Computed values

ScAuMgS$_3$ (#160); r2SCAN+rVV10; total magnetic moment per atom: 0.00 μB/atom
Ti$_3$Li$_{10}$Si$_2$O$_{15}$ (#9); r²SCAN; total magnetic moment per atom: 0.00 μB/atom
LiClO$_4$ (#63); r2SCAN+rVV10; total magnetic moment per atom: 0.00 μB/atom
Os$_4$ZrYb (#164); r²SCAN; total magnetic moment per atom: 0.00 μB/atom
PaO$_2$F (#225); r²SCAN; total magnetic moment per atom: 0.00 μB/atom
SnRhHo (#189); GGA-PBE (remark: 4f moments left out); total magnetic moment per atom: 0.00 μB/atom
ZrCoGaAl4 (I4mm); r²SCAN; total magnetic moment per atom: 0.00 μB/atom
HfV2H (P63/mmc); GGA-PBE; total magnetic moment per atom: 0.00 μB/atom
Ir$_2$WLi (#225); r²SCAN; total magnetic moment per atom: 0.18 μB/atom
RbLiMn2As2 (P4/nmm); r2SCAN+rVV10; total magnetic moment per atom: 0.00 μB/atom
KCH$_3$ (#186); r²SCAN; total magnetic moment per atom: 0.00 μB/atom
YB$_6$C$_2$ (#65); r²SCAN; total magnetic moment per atom: 0.00 μB/atom
LaBaTe$_2$ (#166); GGA-PBE; total magnetic moment per atom: 0.00 μB/atom
AgCaP (#189); r2SCAN+rVV10; total magnetic moment per atom: 0.00 μB/atom
MnPtC$_3$N$_3$ (#12); r²SCAN; total magnetic moment per atom: 0.00 μB/atom
CoBeO$_2$ (#122); r²SCAN; total magnetic moment per atom: 0.00 μB/atom
Ba2MnTiO6 (Fm-3m); r2SCAN+U; total magnetic moment per atom: 0.00 μB/atom
AgLiB$_2$O$_4$ (#4); r2SCAN+rVV10; total magnetic moment per atom: 0.00 μB/atom
CaPt3Ge (P4mm); r²SCAN; total magnetic moment per atom: 0.00 μB/atom
Ca2CoO2Br2 (I4/mmm); r2SCAN+rVV10; total magnetic moment per atom: 0.00 μB/atom
Ir$_4$SrB$_4$ (#87); r²SCAN; total magnetic moment per atom: 0.00 μB/atom
Gd$_7$Na$_2$C$_4$F$_7$ (#166); GGA-PBE; total magnetic moment per atom: 0.35 μB/atom
OsHf$_6$Sb$_2$ (#189); r²SCAN; total magnetic moment per atom: 0.00 μB/atom
HgZnTe2 (I-42d); r2SCAN+rVV10; total magnetic moment per atom: 0.00 μB/atom